non-crystalline InGaZnO4, O atom (bonded to 2 Ga and 1 Zn; 3.87 Å from the defect) at interstitial H (charge -1; as H on metal; nearest metals Zn at 1.7 Å, Zn at 1.7 Å, Ga at 2.8 Å, Zn at 3.4 Å and Ga at 3.5 Å)
functional: LAK on r2SCAN geometries
remark: such values missed their lab check; a learned potential made the glass; usually not the lowest form at this charge; includes a lasting rearrangement of the glass
C_Q (e²qQ/h) of ¹⁷O: 4.91 MHz